Relaxed structures from a DFT study of these cases:
- a 2-atom Fe cluster on bare Si(100), with buckled dimers (p(2×2))
- a single Fe adatom on bare Si(100), with buckled dimers (p(2×2))
- a 3-atom Fe cluster on bare Si(100), with buckled dimers (p(2×2))
- a 4-atom Fe cluster on bare Si(100), with buckled dimers (p(2×2))
- a 5-atom Fe cluster on bare Si(100), with buckled dimers (p(2×2))
- a 6-atom Fe cluster on bare Si(100), with buckled dimers (p(2×2))

They can include metastable forms and reference structures, such as a clean host or a free molecule. Learned potentials proposed many of the starting structures, and made any amorphous part.

A slab (Fe3H16Si56, net moment 4 μB), relaxed in PBEsol with the first 32 atoms held:
75
Lattice="10.8715 0 0 0 10.8715 0 0 0 27.7" pbc="T T F"
H 0.814 0.798 2.007
H 6.227 0.815 2
H 1.92 1.904 2.007
H 7.338 1.927 2
H 3.515 3.532 2.007
H 8.969 3.509 2
H 4.622 4.638 2.007
H 10.08 4.621 2
H 6.25 6.233 2.007
H 0.791 6.251 2
H 7.356 7.34 2.007
H 1.903 7.362 2
H 3.533 8.945 2
H 8.951 8.968 2.007
H 4.644 10.056 2
H 10.057 10.074 2.007
Si 0 0 2.928
Si 5.436 0 2.928
Si 2.718 2.718 2.928
Si 8.154 2.718 2.928
Si 0 5.436 2.928
Si 5.436 5.436 2.928
Si 2.718 8.154 2.928
Si 8.154 8.154 2.928
Si 4.077 1.359 4.287
Si 9.513 1.359 4.287
Si 1.359 4.077 4.287
Si 6.795 4.077 4.287
Si 4.077 6.795 4.287
Si 9.513 6.795 4.287
Si 1.359 9.513 4.287
Si 6.795 9.513 4.287
Si 8.127 0.025 5.643
Si 5.464 2.686 5.636
Si 10.856 2.738 5.609
Si 2.69 5.467 5.625
Si 8.176 5.455 5.634
Si 5.44 8.153 5.641
Si 0.007 8.108 5.691
Si 2.735 10.846 5.655
Si 1.314 1.357 6.912
Si 4.062 4.068 6.865
Si 9.472 9.499 6.939
Si 9.654 4.211 6.993
Si 6.824 6.815 6.971
Si 6.815 1.374 7.073
Si 1.393 6.793 7.101
Si 4.102 9.476 7.055
Si 2.656 2.771 8.173
Si 5.44 5.379 8.189
Si 0.045 10.791 8.24
Si 8.286 2.89 8.279
Si 5.353 0.024 8.457
Si 2.788 8.091 8.493
Si 0.148 5.404 8.553
Si 8.003 8.101 8.558
Fe 8.691 10.263 8.972
Si 3.909 1.431 9.6
Fe 7.184 1.359 9.56
Si 9.618 1.454 9.644
Si 6.719 4.031 9.63
Si 4.149 6.584 9.745
Si 1.478 3.9 9.84
Si 9.544 6.766 9.789
Si 1.321 9.459 9.76
Si 6.694 9.911 10.165
Si 6.149 7.641 10.314
Si 1.831 0.732 10.408
Si 9.966 9.007 10.415
Si 7.627 5.916 10.754
Si 3.494 4.614 10.926
Si 5.201 2.808 11.023
Si 0.299 2.307 11.228
Si 8.693 10.808 11.378
Fe 6.6 0.924 11.639

A slab (Fe3H16Si56, net moment 6 μB), relaxed in rev-vdW-DF2 with the first 32 atoms held:
75
Lattice="10.8715 0 0 0 10.8715 0 0 0 27.7" pbc="T T F"
H 0.814 0.798 2.007
H 6.227 0.815 2
H 1.92 1.904 2.007
H 7.338 1.927 2
H 3.515 3.532 2.007
H 8.969 3.509 2
H 4.622 4.638 2.007
H 10.08 4.621 2
H 6.25 6.233 2.007
H 0.791 6.251 2
H 7.356 7.34 2.007
H 1.903 7.362 2
H 3.533 8.945 2
H 8.951 8.968 2.007
H 4.644 10.056 2
H 10.057 10.074 2.007
Si 0 0 2.928
Si 5.436 0 2.928
Si 2.718 2.718 2.928
Si 8.154 2.718 2.928
Si 0 5.436 2.928
Si 5.436 5.436 2.928
Si 2.718 8.154 2.928
Si 8.154 8.154 2.928
Si 4.077 1.359 4.287
Si 9.513 1.359 4.287
Si 1.359 4.077 4.287
Si 6.795 4.077 4.287
Si 4.077 6.795 4.287
Si 9.513 6.795 4.287
Si 1.359 9.513 4.287
Si 6.795 9.513 4.287
Si 10.85 2.741 5.627
Si 2.691 5.463 5.648
Si 5.431 8.159 5.65
Si 8.136 0.019 5.654
Si 5.464 2.683 5.652
Si 8.175 5.451 5.65
Si 0.022 8.108 5.698
Si 2.733 10.848 5.664
Si 1.309 1.35 6.932
Si 4.059 4.055 6.902
Si 9.636 4.197 7.038
Si 6.785 6.792 6.981
Si 9.448 9.462 6.953
Si 6.834 1.378 7.1
Si 1.385 6.786 7.141
Si 4.093 9.478 7.079
Si 2.65 2.754 8.219
Si 5.438 5.351 8.241
Si 0.032 10.796 8.276
Si 8.252 2.901 8.36
Si 2.79 8.094 8.536
Si 8.058 8.06 8.502
Si 5.37 10.865 8.507
Si 0.098 5.428 8.614
Fe 8.7 10.198 9.067
Fe 7.211 1.274 9.671
Si 3.952 1.446 9.654
Si 9.643 1.448 9.701
Si 6.774 4.141 9.741
Si 4.17 6.603 9.806
Si 1.327 9.477 9.812
Si 1.474 3.921 9.872
Si 9.41 6.701 9.888
Si 6.687 9.755 10.195
Si 1.914 0.718 10.538
Si 6.239 7.477 10.453
Si 9.999 8.921 10.506
Si 3.448 4.671 11.027
Si 5.208 2.878 11.066
Si 0.345 2.311 11.288
Si 7.704 5.767 11.27
Si 8.65 10.742 11.42
Fe 6.493 0.896 11.727

A slab (Fe4H16Si56, net moment 14 μB), relaxed in r2SCAN+rVV10 with the first 32 atoms held:
76
Lattice="10.8715 0 0 0 10.8715 0 0 0 27.7" pbc="T T F"
H 0.814 0.798 2.007
H 6.227 0.815 2
H 1.92 1.904 2.007
H 7.338 1.927 2
H 3.515 3.532 2.007
H 8.969 3.509 2
H 4.622 4.638 2.007
H 10.08 4.621 2
H 6.25 6.233 2.007
H 0.791 6.251 2
H 7.356 7.34 2.007
H 1.903 7.362 2
H 3.533 8.945 2
H 8.951 8.968 2.007
H 4.644 10.056 2
H 10.057 10.074 2.007
Si 0 0 2.928
Si 5.436 0 2.928
Si 2.718 2.718 2.928
Si 8.154 2.718 2.928
Si 0 5.436 2.928
Si 5.436 5.436 2.928
Si 2.718 8.154 2.928
Si 8.154 8.154 2.928
Si 4.077 1.359 4.287
Si 9.513 1.359 4.287
Si 1.359 4.077 4.287
Si 6.795 4.077 4.287
Si 4.077 6.795 4.287
Si 9.513 6.795 4.287
Si 1.359 9.513 4.287
Si 6.795 9.513 4.287
Si 10.858 2.723 5.643
Si 8.155 5.427 5.643
Si 2.718 5.452 5.637
Si 0.021 8.149 5.637
Si 8.127 0.028 5.657
Si 5.468 2.686 5.656
Si 5.401 8.179 5.655
Si 2.738 10.841 5.655
Si 1.353 1.337 6.941
Si 4.098 4.077 6.929
Si 6.769 6.793 6.941
Si 9.517 9.53 6.929
Si 9.482 4.051 7.036
Si 1.409 6.841 7.03
Si 6.775 1.336 7.118
Si 4.074 9.514 7.107
Si 2.769 2.678 8.23
Si 8.114 8.205 8.23
Si 0.01 5.447 8.325
Si 5.408 5.445 8.301
Si 0.009 10.844 8.301
Si 8.149 2.714 8.505
Si 2.728 8.164 8.541
Si 5.418 10.855 8.549
Si 1.386 3.957 9.604
Si 9.393 6.822 9.604
Si 3.877 1.306 9.82
Si 9.634 1.361 9.794
Si 6.797 4.199 9.795
Si 4.185 6.76 9.815
Si 6.741 9.313 9.82
Si 1.325 9.621 9.816
Si 4.72 3.362 10.525
Fe 0.832 6.268 10.54
Si 8.796 10.157 10.524
Fe 9.883 4.45 10.699
Si 3.079 5.006 11.046
Si 10.441 8.515 11.046
Si 0.524 2.256 11.117
Si 7.692 5.96 11.118
Si 2.216 0.425 11.304
Si 5.861 7.651 11.304
Fe 0.945 4.436 12.036
Fe 9.873 6.382 12.037

A slab (Fe4H16Si56, net moment 13 μB), relaxed in r2SCAN+rVV10 with the first 32 atoms held:
76
Lattice="10.8715 0 0 0 10.8715 0 0 0 27.7" pbc="T T F"
H 0.814 0.798 2.007
H 6.227 0.815 2
H 1.92 1.904 2.007
H 7.338 1.927 2
H 3.515 3.532 2.007
H 8.969 3.509 2
H 4.622 4.638 2.007
H 10.08 4.621 2
H 6.25 6.233 2.007
H 0.791 6.251 2
H 7.356 7.34 2.007
H 1.903 7.362 2
H 3.533 8.945 2
H 8.951 8.968 2.007
H 4.644 10.056 2
H 10.057 10.074 2.007
Si 0 0 2.928
Si 5.436 0 2.928
Si 2.718 2.718 2.928
Si 8.154 2.718 2.928
Si 0 5.436 2.928
Si 5.436 5.436 2.928
Si 2.718 8.154 2.928
Si 8.154 8.154 2.928
Si 4.077 1.359 4.287
Si 9.513 1.359 4.287
Si 1.359 4.077 4.287
Si 6.795 4.077 4.287
Si 4.077 6.795 4.287
Si 9.513 6.795 4.287
Si 1.359 9.513 4.287
Si 6.795 9.513 4.287
Si 5.439 2.706 5.634
Si 10.868 2.736 5.639
Si 8.167 5.437 5.639
Si 2.686 5.462 5.646
Si 0.031 8.117 5.646
Si 8.146 10.87 5.634
Si 5.406 8.186 5.652
Si 2.746 10.846 5.653
Si 1.383 1.365 6.934
Si 4.055 4.079 6.929
Si 6.797 6.823 6.934
Si 9.519 9.487 6.929
Si 6.763 1.323 7.021
Si 9.565 4.133 7.036
Si 1.369 6.802 7.106
Si 4.054 9.493 7.117
Si 5.385 5.495 8.223
Si 0.059 10.821 8.223
Si 2.699 2.74 8.284
Si 8.158 2.722 8.303
Si 8.176 8.135 8.284
Si 0.023 5.459 8.534
Si 5.428 10.864 8.497
Si 2.708 8.143 8.559
Si 9.562 1.241 9.581
Si 6.677 4.126 9.58
Si 4.062 1.487 9.774
Si 1.496 4.062 9.808
Si 4.037 6.595 9.839
Si 9.497 6.931 9.808
Si 1.159 9.472 9.839
Si 6.923 9.497 9.775
Si 1.996 0.658 10.525
Fe 7.213 1.777 10.547
Fe 9.045 3.609 10.468
Si 6.095 7.431 10.526
Si 0.376 2.318 11.017
Si 7.754 5.811 11.018
Si 4.991 3.229 11.103
Si 8.663 10.427 11.103
Si 3.162 4.928 11.311
Si 10.364 8.598 11.311
Fe 9.108 1.752 11.963
Fe 7.187 3.672 11.962

A slab (Fe4H16Si56, net moment 13 μB), relaxed in r2SCAN+rVV10 with the first 32 atoms held:
76
Lattice="10.8715 0 0 0 10.8715 0 0 0 27.7" pbc="T T F"
H 0.814 0.798 2.007
H 6.227 0.815 2
H 1.92 1.904 2.007
H 7.338 1.927 2
H 3.515 3.532 2.007
H 8.969 3.509 2
H 4.622 4.638 2.007
H 10.08 4.621 2
H 6.25 6.233 2.007
H 0.791 6.251 2
H 7.356 7.34 2.007
H 1.903 7.362 2
H 3.533 8.945 2
H 8.951 8.968 2.007
H 4.644 10.056 2
H 10.057 10.074 2.007
Si 0 0 2.928
Si 5.436 0 2.928
Si 2.718 2.718 2.928
Si 8.154 2.718 2.928
Si 0 5.436 2.928
Si 5.436 5.436 2.928
Si 2.718 8.154 2.928
Si 8.154 8.154 2.928
Si 4.077 1.359 4.287
Si 9.513 1.359 4.287
Si 1.359 4.077 4.287
Si 6.795 4.077 4.287
Si 4.077 6.795 4.287
Si 9.513 6.795 4.287
Si 1.359 9.513 4.287
Si 6.795 9.513 4.287
Si 10.859 2.722 5.636
Si 2.719 5.449 5.637
Si 8.153 5.428 5.636
Si 0.018 8.15 5.637
Si 5.4 8.184 5.646
Si 2.744 10.84 5.646
Si 8.127 0.027 5.654
Si 5.467 2.687 5.654
Si 1.364 1.339 6.931
Si 4.103 4.08 6.934
Si 6.771 6.803 6.93
Si 9.519 9.535 6.934
Si 9.476 4.044 7.027
Si 1.409 6.841 7.029
Si 6.773 1.334 7.117
Si 4.08 9.519 7.105
Si 2.773 2.675 8.232
Si 8.11 8.209 8.232
Si 0.003 5.439 8.306
Si 5.418 5.457 8.281
Si 0.022 10.854 8.281
Si 8.141 2.706 8.498
Si 2.735 8.171 8.527
Si 5.42 10.856 8.558
Si 1.385 3.951 9.588
Si 9.386 6.82 9.588
Si 3.868 1.308 9.844
Si 9.63 1.332 9.772
Si 6.767 4.195 9.772
Si 4.204 6.771 9.801
Si 6.744 9.303 9.844
Si 1.336 9.64 9.801
Si 4.702 3.365 10.527
Fe 0.848 6.284 10.501
Si 8.801 10.138 10.526
Fe 9.902 4.467 10.63
Si 3.082 5.03 11.012
Si 10.465 8.518 11.012
Si 0.499 2.259 11.101
Si 7.695 5.935 11.102
Si 2.2 0.431 11.312
Si 5.867 7.636 11.312
Fe 0.961 4.438 11.984
Fe 9.874 6.397 11.984

A slab (Fe4H16Si56, net moment 8 μB), relaxed in r2SCAN+rVV10 with the first 32 atoms held:
76
Lattice="10.8715 0 0 0 10.8715 0 0 0 27.7" pbc="T T F"
H 0.814 0.798 2.007
H 6.227 0.815 2
H 1.92 1.904 2.007
H 7.338 1.927 2
H 3.515 3.532 2.007
H 8.969 3.509 2
H 4.622 4.638 2.007
H 10.08 4.621 2
H 6.25 6.233 2.007
H 0.791 6.251 2
H 7.356 7.34 2.007
H 1.903 7.362 2
H 3.533 8.945 2
H 8.951 8.968 2.007
H 4.644 10.056 2
H 10.057 10.074 2.007
Si 0 0 2.928
Si 5.436 0 2.928
Si 2.718 2.718 2.928
Si 8.154 2.718 2.928
Si 0 5.436 2.928
Si 5.436 5.436 2.928
Si 2.718 8.154 2.928
Si 8.154 8.154 2.928
Si 4.077 1.359 4.287
Si 9.513 1.359 4.287
Si 1.359 4.077 4.287
Si 6.795 4.077 4.287
Si 4.077 6.795 4.287
Si 9.513 6.795 4.287
Si 1.359 9.513 4.287
Si 6.795 9.513 4.287
Si 8.138 0.018 5.646
Si 5.455 2.694 5.617
Si 10.861 2.713 5.606
Si 2.673 5.492 5.618
Si 5.448 8.143 5.623
Si 8.195 5.419 5.654
Si 10.858 8.168 5.737
Si 2.751 10.821 5.665
Si 4.09 4.117 6.826
Si 1.29 1.305 6.904
Si 6.828 6.813 6.942
Si 6.824 1.39 7.025
Si 9.639 4.111 7.041
Si 1.368 6.798 7.116
Si 4.111 9.413 7.068
Si 9.427 9.554 7.068
Si 2.597 2.861 8.034
Si 5.465 5.381 8.178
Si 5.342 0.025 8.39
Si 8.218 2.858 8.372
Si 0.083 0.095 8.531
Si 0.058 5.428 8.544
Si 2.8 8.05 8.52
Si 8.022 8.05 8.547
Fe 8.769 10.229 9.222
Si 3.787 1.445 9.329
Fe 7.12 1.205 9.489
Si 6.802 4.195 9.676
Si 1.5 3.972 9.756
Si 4.242 6.596 9.756
Si 9.383 6.649 9.848
Si 1.474 9.543 9.777
Si 9.301 1.349 10.324
Si 0.697 1.846 10.393
Si 6.338 7.468 10.426
Si 6.734 9.775 10.445
Si 10.229 8.75 10.475
Si 5.245 2.804 10.821
Si 3.519 4.598 10.901
Fe 4.954 0.428 10.981
Si 2.467 0.365 11.107
Si 7.748 5.712 11.317
Si 8.853 10.194 11.668
Fe 7.111 1.02 11.756

A slab (Fe4H16Si56, net moment 6 μB), relaxed in r2SCAN+rVV10 with the first 32 atoms held:
76
Lattice="10.8715 0 0 0 10.8715 0 0 0 27.7" pbc="T T F"
H 0.814 0.798 2.007
H 6.227 0.815 2
H 1.92 1.904 2.007
H 7.338 1.927 2
H 3.515 3.532 2.007
H 8.969 3.509 2
H 4.622 4.638 2.007
H 10.08 4.621 2
H 6.25 6.233 2.007
H 0.791 6.251 2
H 7.356 7.34 2.007
H 1.903 7.362 2
H 3.533 8.945 2
H 8.951 8.968 2.007
H 4.644 10.056 2
H 10.057 10.074 2.007
Si 0 0 2.928
Si 5.436 0 2.928
Si 2.718 2.718 2.928
Si 8.154 2.718 2.928
Si 0 5.436 2.928
Si 5.436 5.436 2.928
Si 2.718 8.154 2.928
Si 8.154 8.154 2.928
Si 4.077 1.359 4.287
Si 9.513 1.359 4.287
Si 1.359 4.077 4.287
Si 6.795 4.077 4.287
Si 4.077 6.795 4.287
Si 9.513 6.795 4.287
Si 1.359 9.513 4.287
Si 6.795 9.513 4.287
Si 5.484 2.664 5.612
Si 2.734 5.418 5.617
Si 5.459 8.134 5.616
Si 2.794 10.85 5.607
Si 10.796 2.782 5.66
Si 8.191 5.414 5.662
Si 10.842 8.103 5.669
Si 8.2 10.833 5.703
Si 1.274 1.296 6.838
Si 4.068 3.994 6.872
Si 6.799 6.775 6.942
Si 6.826 1.357 7.041
Si 1.482 6.844 6.982
Fe 1.157 9.695 6.971
Si 4.187 9.463 7.052
Si 9.536 4.159 7.158
Si 9.629 9.583 7.176
Si 2.694 2.635 8.16
Si 5.38 5.385 8.162
Fe 2.825 10.826 8.205
Si 5.452 0.059 8.466
Si 8.124 2.734 8.455
Si 0.06 5.57 8.518
Si 2.63 8.306 8.609
Fe 0.353 7.906 8.747
Si 7.785 7.88 8.755
Si 0.297 10.853 8.787
Fe 9.295 9.539 9.435
Si 1.421 3.985 9.618
Si 4.093 6.71 9.61
Si 4.029 1.479 9.74
Si 6.597 4.073 9.664
Si 9.256 1.14 9.817
Si 6.829 9.73 9.944
Si 9.631 7.191 10.225
Si 0.437 2.016 10.46
Si 7.636 6.044 10.472
Si 2.044 0.324 10.568
Si 5.994 7.659 10.624
Si 0.778 9.197 10.609
Si 3.308 4.792 10.768
Si 4.983 3.14 11.22
Si 8.268 10.691 11.463
Si 9.748 8.886 11.897

A slab (Fe4H16Si56, net moment 8 μB), relaxed in r2SCAN+rVV10 with the first 32 atoms held:
76
Lattice="10.8715 0 0 0 10.8715 0 0 0 27.7" pbc="T T F"
H 0.814 0.798 2.007
H 6.227 0.815 2
H 1.92 1.904 2.007
H 7.338 1.927 2
H 3.515 3.532 2.007
H 8.969 3.509 2
H 4.622 4.638 2.007
H 10.08 4.621 2
H 6.25 6.233 2.007
H 0.791 6.251 2
H 7.356 7.34 2.007
H 1.903 7.362 2
H 3.533 8.945 2
H 8.951 8.968 2.007
H 4.644 10.056 2
H 10.057 10.074 2.007
Si 0 0 2.928
Si 5.436 0 2.928
Si 2.718 2.718 2.928
Si 8.154 2.718 2.928
Si 0 5.436 2.928
Si 5.436 5.436 2.928
Si 2.718 8.154 2.928
Si 8.154 8.154 2.928
Si 4.077 1.359 4.287
Si 9.513 1.359 4.287
Si 1.359 4.077 4.287
Si 6.795 4.077 4.287
Si 4.077 6.795 4.287
Si 9.513 6.795 4.287
Si 1.359 9.513 4.287
Si 6.795 9.513 4.287
Si 8.08 0.063 5.65
Si 8.154 5.44 5.595
Si 2.681 5.456 5.645
Si 5.417 8.18 5.62
Si 2.769 10.831 5.637
Si 0.001 2.727 5.672
Si 5.468 2.68 5.659
Si 0.051 8.103 5.65
Si 9.501 9.538 6.817
Si 4.13 4.132 6.89
Si 6.86 6.857 6.876
Si 1.507 1.501 6.98
Si 9.404 4.123 7.053
Si 1.345 6.737 7.141
Si 4.139 9.486 7.109
Si 6.771 1.36 7.154
Fe 1.948 10.241 7.821
Si 5.467 5.551 8.144
Si 10.685 0.248 8.157
Fe 10.661 2.664 8.276
Si 8.153 8.151 8.289
Si 8.112 2.73 8.542
Si 10.846 5.348 8.525
Si 2.682 8.14 8.535
Si 5.441 10.841 8.554
Si 3.18 3.129 8.738
Fe 10.388 8.904 8.882
Fe 1.614 1.535 9.288
Si 6.695 4.221 9.645
Si 4.249 6.816 9.692
Si 9.572 6.853 9.839
Si 6.805 9.357 9.765
Si 3.9 1.167 9.947
Si 9.557 1.5 10.006
Si 1.184 3.888 9.969
Si 1.412 9.781 10.012
Si 8.956 10.143 10.34
Si 7.444 6.271 10.481
Si 3.202 4.87 10.567
Si 4.834 3.205 10.678
Si 5.812 7.777 11.262
Si 10.522 8.609 11.291
Si 0.462 2.205 11.416
Si 2.23 0.511 11.504

A slab (Fe4H16Si56, net moment 6 μB), relaxed in r2SCAN+rVV10 with the first 32 atoms held:
76
Lattice="10.8715 0 0 0 10.8715 0 0 0 27.7" pbc="T T F"
H 0.814 0.798 2.007
H 6.227 0.815 2
H 1.92 1.904 2.007
H 7.338 1.927 2
H 3.515 3.532 2.007
H 8.969 3.509 2
H 4.622 4.638 2.007
H 10.08 4.621 2
H 6.25 6.233 2.007
H 0.791 6.251 2
H 7.356 7.34 2.007
H 1.903 7.362 2
H 3.533 8.945 2
H 8.951 8.968 2.007
H 4.644 10.056 2
H 10.057 10.074 2.007
Si 0 0 2.928
Si 5.436 0 2.928
Si 2.718 2.718 2.928
Si 8.154 2.718 2.928
Si 0 5.436 2.928
Si 5.436 5.436 2.928
Si 2.718 8.154 2.928
Si 8.154 8.154 2.928
Si 4.077 1.359 4.287
Si 9.513 1.359 4.287
Si 1.359 4.077 4.287
Si 6.795 4.077 4.287
Si 4.077 6.795 4.287
Si 9.513 6.795 4.287
Si 1.359 9.513 4.287
Si 6.795 9.513 4.287
Si 8.081 0.061 5.635
Si 5.478 2.695 5.615
Si 8.204 5.388 5.63
Si 2.683 5.46 5.642
Si 5.475 8.109 5.581
Si 0.02 2.718 5.663
Si 0.031 8.128 5.661
Si 2.767 10.78 5.683
Si 4.086 4.095 6.9
Si 6.849 6.789 6.89
Si 9.503 9.574 6.874
Fe 4.036 1.4 7
Si 1.514 1.528 7.019
Si 4.186 9.374 7.012
Si 6.732 1.327 7.127
Si 9.497 4.032 7.066
Si 1.337 6.732 7.144
Si 0.104 0.035 8.134
Si 5.463 5.466 8.192
Si 8.15 8.193 8.212
Fe 2.542 10.439 8.217
Fe 0.179 8.492 8.411
Si 8.152 2.664 8.464
Si 10.806 5.365 8.513
Si 5.327 10.802 8.53
Si 2.953 3.002 8.629
Si 2.697 8.143 8.557
Fe 1.295 1.592 9.383
Si 9.699 1.379 9.743
Si 6.636 4.017 9.666
Si 4.189 6.734 9.711
Si 9.425 6.869 9.712
Si 6.761 9.344 9.765
Si 3.618 1.014 9.906
Si 1.062 3.885 9.988
Si 1.339 9.744 10.054
Si 8.871 10.157 10.38
Si 3.154 4.757 10.49
Si 7.353 6.084 10.471
Si 4.682 3.042 10.564
Si 10.404 8.537 11.097
Si 5.814 7.675 11.207
Si 1.929 0.608 11.539
Si 0.17 2.297 11.46

A slab (Fe4H16Si56), relaxed in PBEsol with the first 32 atoms held:
76
Lattice="10.8715 0 0 0 10.8715 0 0 0 27.7" pbc="T T F"
H 0.814 0.798 2.007
H 6.227 0.815 2
H 1.92 1.904 2.007
H 7.338 1.927 2
H 3.515 3.532 2.007
H 8.969 3.509 2
H 4.622 4.638 2.007
H 10.08 4.621 2
H 6.25 6.233 2.007
H 0.791 6.251 2
H 7.356 7.34 2.007
H 1.903 7.362 2
H 3.533 8.945 2
H 8.951 8.968 2.007
H 4.644 10.056 2
H 10.057 10.074 2.007
Si 0 0 2.928
Si 5.436 0 2.928
Si 2.718 2.718 2.928
Si 8.154 2.718 2.928
Si 0 5.436 2.928
Si 5.436 5.436 2.928
Si 2.718 8.154 2.928
Si 8.154 8.154 2.928
Si 4.077 1.359 4.287
Si 9.513 1.359 4.287
Si 1.359 4.077 4.287
Si 6.795 4.077 4.287
Si 4.077 6.795 4.287
Si 9.513 6.795 4.287
Si 1.359 9.513 4.287
Si 6.795 9.513 4.287
Si 5.549 2.659 5.544
Si 8.219 5.377 5.623
Si 2.652 5.469 5.643
Si 0.031 8.111 5.646
Si 5.521 8.068 5.563
Si 8.067 0.043 5.671
Si 0.053 2.672 5.666
Si 2.864 10.658 5.736
Fe 3.949 1.612 6.782
Si 4.022 4 6.798
Si 6.855 6.737 6.925
Si 9.548 9.571 6.859
Si 1.678 1.591 7.044
Si 9.496 4.001 7.035
Si 6.671 1.324 7.102
Si 1.297 6.749 7.127
Si 4.176 9.185 7.051
Si 0.208 10.816 8.041
Si 5.379 5.38 8.115
Fe 2.685 10.539 8.159
Si 5.085 0.031 8.394
Si 8.103 2.694 8.423
Si 8.036 8.118 8.39
Si 10.791 5.334 8.481
Si 2.632 8.13 8.485
Si 3.115 2.83 8.654
Fe 10.147 8.768 8.951
Fe 1.271 1.54 9.317
Si 9.705 1.414 9.623
Si 6.586 4.036 9.633
Si 4.168 6.742 9.623
Si 6.562 9.488 9.66
Si 1.116 3.794 9.826
Si 1.252 9.729 9.824
Si 9.511 6.758 9.872
Si 3.395 0.886 10.093
Si 8.788 10.186 10.145
Si 7.332 6.187 10.297
Si 3.202 4.698 10.367
Si 4.691 2.933 10.661
Si 5.751 7.739 11.126
Si 10.329 8.69 11.294
Si 0.112 2.304 11.363
Si 1.626 0.459 11.553

A slab (Fe4H16Si56), relaxed in rev-vdW-DF2 with the first 32 atoms held:
76
Lattice="10.8715 0 0 0 10.8715 0 0 0 27.7" pbc="T T F"
H 0.814 0.798 2.007
H 6.227 0.815 2
H 1.92 1.904 2.007
H 7.338 1.927 2
H 3.515 3.532 2.007
H 8.969 3.509 2
H 4.622 4.638 2.007
H 10.08 4.621 2
H 6.25 6.233 2.007
H 0.791 6.251 2
H 7.356 7.34 2.007
H 1.903 7.362 2
H 3.533 8.945 2
H 8.951 8.968 2.007
H 4.644 10.056 2
H 10.057 10.074 2.007
Si 0 0 2.928
Si 5.436 0 2.928
Si 2.718 2.718 2.928
Si 8.154 2.718 2.928
Si 0 5.436 2.928
Si 5.436 5.436 2.928
Si 2.718 8.154 2.928
Si 8.154 8.154 2.928
Si 4.077 1.359 4.287
Si 9.513 1.359 4.287
Si 1.359 4.077 4.287
Si 6.795 4.077 4.287
Si 4.077 6.795 4.287
Si 9.513 6.795 4.287
Si 1.359 9.513 4.287
Si 6.795 9.513 4.287
Si 5.54 2.67 5.574
Si 8.214 5.384 5.638
Si 5.516 8.074 5.574
Si 8.08 0.031 5.687
Si 0.044 2.679 5.676
Si 2.65 5.472 5.659
Si 0.025 8.116 5.66
Si 2.849 10.679 5.752
Fe 3.917 1.632 6.822
Si 4.027 4.031 6.85
Si 6.857 6.753 6.948
Si 9.543 9.555 6.913
Si 6.684 1.324 7.12
Si 1.648 1.613 7.094
Si 9.49 4.003 7.058
Si 4.168 9.187 7.072
Si 1.293 6.758 7.151
Si 0.181 10.829 8.111
Si 5.385 5.415 8.165
Fe 2.666 10.55 8.196
Si 5.107 0.008 8.42
Si 8.011 8.137 8.441
Si 8.095 2.701 8.463
Si 10.781 5.34 8.514
Si 2.638 8.133 8.521
Si 3.08 2.924 8.735
Fe 10.117 8.803 9.086
Fe 1.253 1.56 9.376
Si 9.67 1.431 9.712
Si 6.586 4.056 9.68
Si 4.153 6.743 9.699
Si 6.543 9.479 9.761
Si 1.091 3.835 9.919
Si 9.468 6.747 9.899
Si 1.254 9.765 9.908
Si 3.413 0.928 10.105
Si 8.746 10.216 10.277
Si 3.163 4.733 10.534
Si 7.325 6.173 10.468
Si 4.695 2.959 10.73
Si 5.699 7.75 11.261
Si 10.324 8.676 11.403
Si 0.098 2.317 11.456
Si 1.687 0.486 11.646

A slab (Fe4H16Si56, net moment 8 μB), relaxed in PBEsol with the first 32 atoms held:
76
Lattice="10.8715 0 0 0 10.8715 0 0 0 27.7" pbc="T T F"
H 0.814 0.798 2.007
H 6.227 0.815 2
H 1.92 1.904 2.007
H 7.338 1.927 2
H 3.515 3.532 2.007
H 8.969 3.509 2
H 4.622 4.638 2.007
H 10.08 4.621 2
H 6.25 6.233 2.007
H 0.791 6.251 2
H 7.356 7.34 2.007
H 1.903 7.362 2
H 3.533 8.945 2
H 8.951 8.968 2.007
H 4.644 10.056 2
H 10.057 10.074 2.007
Si 0 0 2.928
Si 5.436 0 2.928
Si 2.718 2.718 2.928
Si 8.154 2.718 2.928
Si 0 5.436 2.928
Si 5.436 5.436 2.928
Si 2.718 8.154 2.928
Si 8.154 8.154 2.928
Si 4.077 1.359 4.287
Si 9.513 1.359 4.287
Si 1.359 4.077 4.287
Si 6.795 4.077 4.287
Si 4.077 6.795 4.287
Si 9.513 6.795 4.287
Si 1.359 9.513 4.287
Si 6.795 9.513 4.287
Si 8.137 0.025 5.641
Si 5.478 2.672 5.625
Si 10.856 2.718 5.601
Si 8.187 5.421 5.644
Si 2.677 5.491 5.613
Si 5.438 8.153 5.619
Si 10.86 8.163 5.732
Si 2.751 10.821 5.662
Si 4.102 4.109 6.805
Si 1.249 1.267 6.889
Si 6.828 6.825 6.926
Si 9.631 4.123 7.026
Si 9.417 9.534 7.044
Si 6.861 1.395 7.055
Si 1.372 6.795 7.108
Si 4.108 9.427 7.07
Si 2.54 2.879 7.973
Si 5.493 5.358 8.168
Si 5.343 0.02 8.411
Si 0.04 0.075 8.527
Si 8.322 2.849 8.45
Si 0.037 5.447 8.527
Si 2.798 8.046 8.511
Si 7.989 8.076 8.536
Fe 8.717 10.225 9.123
Si 3.823 1.55 9.293
Fe 7.071 1.242 9.42
Si 1.42 3.928 9.733
Si 6.832 4.185 9.694
Si 4.255 6.59 9.747
Si 9.358 6.661 9.835
Si 1.484 9.554 9.773
Si 9.262 1.335 10.28
Si 0.722 1.748 10.344
Si 6.372 7.42 10.424
Si 10.164 8.821 10.355
Si 6.731 9.758 10.374
Si 3.657 4.373 10.493
Fe 4.976 0.388 10.788
Si 5.354 2.723 10.894
Si 2.574 0.36 11.071
Si 7.776 5.687 11.349
Si 8.803 10.218 11.642
Fe 7.073 0.958 11.666
